Calculated properties

When the iron–lithium complex (Fe_Ga–Li_i) in GaN (charge 0, spin 2, about Cs symmetry, nucleus: Ga with 4 N at 1.91 to 1.96 Å, 3.06 Å from the atom with the most spin, mean of 2 alike) is calculated with r2SCAN on HSE06 geometries, the quadrupole coupling eQVzz/h of ⁶⁹Ga is -7.32 MHz and the net spin on the atom (in its Voronoi cell) is 0.010 electrons.
When the indium–magnesium complex (InGa–MgGa) in beta-Ga2O3 in C2/m (charge +1, spin 1, on the Ga site with 6 O at a mean 2.00 Å and the Ga site with 6 O at a mean 2.00 Å, about C1 symmetry, nucleus: Ga with 4 O at 1.81 to 1.92 Å, 1.92 Å from the atom with the most spin) is calculated with DD-PBE0 on HSE06 geometries, the quadrupole coupling eQVzz/h of ⁶⁹Ga is 33.1 MHz and the net spin on the atom (in its Voronoi cell) is -0.005 electrons.